{"formula": "diamond cubic Si", "sg": "Fd-3m, cubic", "case": "substitutional tellurium next to substitutional carbon (TeSi–CSi), charge +1, spin 1/2, about C3v symmetry, nucleus: C with 3 Si at 1.92 Å, part of the defect and with the most spin", "xc": "HSE06 hybrid DFT", "remark": "sensitive to the k-mesh", "spin density integrated over the atom's Voronoi cell [electrons]": 0.602, "s-orbital spin population in the atom's PAW sphere [electrons]": 0.023, "p-orbital spin population in the atom's PAW sphere [electrons]": 0.308}
{"formula": "GaAs(110), with one OH on each top Ga and one H on each top As", "case": "band of the Ga-O stretch of O bonded to Ga and Si (mixed with the Si-O stretch of O bonded to Ga and Si; one mode per cell) at the reacting site after the step O-H* + SiMe3(NMe2) → O-SiMe3* + HNMe2, 1.4 nm² cell", "xc": "GGA-PBEsol", "remark": "the product may have lower forms", "average length of the stretching bonds [Å]": 1.809}
{"formula": "monoclinic O2Zr", "sg": "P2_1/c, monoclinic", "case": "titanium at the zirconium position next to fluorine at the oxygen position (TiZr–FO), in its lowest form at each charge", "xc": "HSE06 hybrid DFT", "remark": "not checked against measurements", "minimum eigenvalue of the elastic dipole tensor P(q = +1), electron chemical potential at the VBM (positive for a defect that expands the host) [eV]": -11.7, "intermediate principal value of the elastic dipole tensor (positive = expansive) for charge state +1, Fermi level at the VBM [eV]": -4.8, "highest principal component of the elastic dipole tensor, P_max (charge state +1, Fermi level at the valence band maximum, positive for expansion of the host) [eV]": -3.5}
{"formula": "dissociation of adsorbed CH2C(O)CHCC into CH2CCHCC* and O* on Al-terminated NiAl(100)", "xc": "rev-vdW-DF2", "remark": "this method missed its lab check; no saddle was found on the path", "E_max(proposed path) − E(adsorbed reactant) [eV]": 0.82}
{"formula": "interstitial H in amorphous In-Mg-Zn-O with an In:Mg:Zn atomic ratio of 3:1:2", "case": "charge +1, as a hydroxyl whose O is bonded to In at 2.14 Å, In at 2.22 Å, Mg at 2.36 Å, with the next O 1.56 Å from H", "xc": "r2SCAN meta-GGA", "remark": "a learned potential made the glass; this method's wavenumbers just missed their lab check", "harmonic O–H bond-stretching wavenumber [cm-1]": 2697, "O–H bond length [Å]": 1.018, "net Bader charge of H [e]": 0.63}
{"formula": "(0001) face of wurtzite-structure ZnO after hydroxylation, carrying 5.6 OH bridges per nm²", "case": "C atom (in C5H14NOSn; bonded to 3 H and C; one of 2 alike) of the adsorbed product of the step O-Sn(iPr)(NMe2)2* + H2O → O-Sn(iPr)(NMe2)(OH)* + HNMe2 (earlier: Sn(iPr)(NMe2)3 binds at O-H and loses NMe2 as HNMe2), coverage 0.92 per nm²", "xc": "PBEsol ΔSCF on r2SCAN+rVV10 geometries", "remark": "not checked against measurements; the slab has an unscreened polarization field; the product may have lower forms", "core-level C 1s binding-energy shift (relative to C bonded to 3 H and C in gaseous Sn(iPr)(NMe2)3) [eV]": -2.15}
{"formula": "saddle point for gas-phase formation of GeH2ClGeCl3 from GeCl4 and GeH2 by insertion", "case": "singlet path", "xc": "ωB97X-D3(BJ)", "r_Ge–Cl (breaking bond) [Å]": 2.19, "order of the breaking germanium-chlorine bond from Mayer analysis": 0.86, "length of the forming Ge–Ge bond [Å]": 2.88, "MBO of the forming Ge–Ge bond": 0.37, "d(Ge–Cl) of the forming bond [Å]": 2.58, "MBO of the forming Ge–Cl bond": 0.36}
{"formula": "amorphous In-Ga oxide (In:Ga = 1:1)", "case": "O atom (neighbours Ga at 1.82 Å (which has 4 O), Ga at 1.86 Å (5 O), In at 2.09 Å (5 O)), defect-free, quenched sample 6", "xc": "HSE06 ΔSCF on r2SCAN geometries", "remark": "not checked against measurements; a learned potential made the glass", "O 1s BE shift vs. mean O BE of the defect-free film [eV]": 0.45}
{"formula": "aqueous cleavage of the Si-O bond of SiF3-OSO2OH (a cluster model of SiO2 in sulfuric acid) by water (helped by H3PO4)", "case": "3 further explicit waters, etchant at 1 mol/L, associative path", "xc": "ωB97M-V/SMD//B3LYP-D4", "remark": "this method missed its lab check; the change with temperature is unreliable; a lower path may exist", "Gibbs free energy barrier at 80 °C (largest rise from the reactants or any preceding minimum) [kJ/mol]": 28.0, "Gibbs free energy barrier at 160 °C (largest rise from the reactants or any preceding minimum) [kJ/mol]": 28.1}
{"formula": "the reaction N2H4* → NH2NH* + H* on Mo(321) precovered with 6.3 I per nm²", "case": "1.11 nm² cell", "xc": "optB88-vdW//rev-vdW-DF2", "remark": "the same calculation in rev-vdW-DF2 missed its lab check on clean surfaces' barriers; the barrier may be too high, as the path starts above the reactants' lowest state", "barrier height from the adsorbed reactant to the transition state [eV]": 0.79, "transition-state energy relative to the separately adsorbed products [eV]": 1.46, "difference in gas-referenced transition-state energy between the covered and clean surfaces (covered − clean) [eV]": 0.52}
{"formula": "gas-phase reaction SiCl3I + HI → SiCl2I2 + HCl", "xc": "PBE0-D3(BJ)//ωB97X-D3(BJ)", "heat of reaction ΔH at 298 K [kJ/mol]": 13.2}
{"formula": "Al2Pt", "sg": "Fm-3m, cubic", "case": "interstitial bromine diffusion, at rest Br takes a site of Pt and pushes that atom out, under 1 bar of Br2, as if the solution stayed dilute and no compound formed", "xc": "r2SCAN + harmonic transition-state theory", "remark": "not checked against measurements; the lowest interstitial has a host atom off its site, which may take a high barrier to reach; in the undisturbed crystal it would dissolve less, bind to vacancies much more strongly and perhaps move faster; one saddle of the network is mostly a move of host atoms, with an assumed prefactor; reaching this path from the most stable site may cost more", "log10 P (permeability in atoms/m/s, T = 100 °C)": -33.2, "log10 P (permeability in atoms/m/s, T = 400 °C)": -10.1, "log10 P (permeability in atoms/m/s, T = 800 °C)": 0.6}